{"compound": "zinc blende AlN with Ca on 25% of the cation sites and Si on 25% of the cation sites", "system": "stress-free, one quasi-random Al24Ca12Si12N48 cell", "method": "HSE06 on r²SCAN+rVV10 geometries", "remark": "this method missed its lab check", "theoretical band gap E_g (counting any defect levels) [eV]": 2.90}
{"compound": "the reaction Ta(CH3)(NH2)Cl2* → Ta(CH3)(NH)Cl2* + H* on N-terminated ε-TaN(10-11)", "method": "harmonic transition-state theory on RPBE//rev-vdW-DF2", "log10 of the forward rate constant in s⁻¹ at 200 °C": 3.1, "log10 of the forward rate constant in s⁻¹ at 300 °C": 4.8, "log10 of the forward rate constant in s⁻¹ at 400 °C": 6.0, "log10 of the site-normalized backward rate constant in s⁻¹ at unit coverages, 300 °C": -9.1}
{"compound": "low-density a-InGaZnO4 (ρ = 5.24 g/cm³)", "system": "In atom (bonded to 6 O; 3.68 Å from the defect) at interstitial H (charge -1; as H on metal; nearest metals In at 1.8 Å, Zn at 2.0 Å, Zn at 2.4 Å, Zn at 2.5 Å and In at 3.2 Å)", "method": "r²SCAN", "remark": "not checked against measurements; a learned potential made the glass; usually not the lowest form at this charge; without the cell's charged background, about 0.2 eV higher per unit of positive charge; with the core hole its sign may differ", "initial-state contribution to the In 1s binding energy shift from the average over In atoms in the defect-free film [eV]": -0.29, "initial-state ΔBE(In 1s) vs. the same atom without the defect [eV]": -0.24}
{"compound": "clean (110) facet of W", "system": "reaction Hf(OtBu)4 → Hf(OtBu)3* + OtBu* (Hf(OtBu)4 = tetrakis(tert-butoxo)hafnium) at a full inhibitor layer of acetylacetone (enol) (bound by Hacac → C5H7O2* + ½ H2; 2.7 per nm²), 1.48 nm² cell, gas at 10 Pa", "method": "transition-state theory on optB88-vdW//r²SCAN+rVV10", "remark": "not checked against measurements; from a constrained structure, not a true saddle; the final products' energy is unknown; the inhibitors move aside, over an unknown barrier; with estimated vibrations", "log10(r_net / s⁻¹) per site at 150 °C, competing reactions neglected": -48.8, "log10(r_net / s⁻¹) per site at 250 °C, competing reactions neglected": -40.8, "log10(r_net / s⁻¹) per site at 350 °C, competing reactions neglected": -35.4}